DFT results

When Hf$_2$ScN$_2$ in Immm, No. 71 is calculated with DFT (r2SCAN) (remark: doubtful: two programs disagree under PBEsol), the ΔH$_f$ is -1.60 eV/atom.
When Al$_2$PbO$_4$ in P6$_3$22, No. 182 is calculated with MS2, the ΔH$_f$ is -2.57 eV/atom.
When Li$_5$Cl$_4$F in R$\bar{3}$m, No. 166 is calculated with hybrid DFT (HSE06), the ΔH$_f$ is -2.10 eV/atom.
We ran DFT (r2SCAN) on A15 PtTa$_3$ and found that its ΔH$_f$ is -0.46 eV/atom.
When IrCsTe$_2$ in P6$_3$/mmc, No. 194 is calculated with hybrid DFT (HSE06), the ΔH$_f$ is -0.67 eV/atom.
When TaW$_3$Se$_4$Te$_4$ in Pmm2, No. 25 is calculated with DFT-LDA (remark: doubtful: it includes the strain energy of another functional's geometry), the ΔH$_f$ is -0.40 eV/atom.
When Na2La2SSe3 in P3m1 is calculated with DFT (r2SCAN), the ΔH$_f$ is -2.02 eV/atom.
When Li$_3$PS$_4$ in P$\bar{4}$3m, No. 215 is calculated with hybrid DFT (HSE06), the ΔH$_f$ is -1.05 eV/atom.